Calculated properties

crystal & symmetry & case & functional & result \\
\hline
monoclinic KNO2 & P2_1/c, monoclinic & (001) face, film thickness 10.1 Å & HSE06 hybrid DFT & γ_surf 0.10 J/m2 \\
orthorhombic CuYO3 & Pnma, orthorhombic & (100) face, film thickness 9.3 Å & HSE06 hybrid DFT & CBM depth below vacuum 5.08 eV \\